[r²SCAN] V on BeTe(110): interfacial energy per unit area (γ_int) = 1.05 J m⁻²
[r²SCAN] Na in contact with GaP(100): interfacial energy per unit area (γ_int) = -0.07 J m⁻²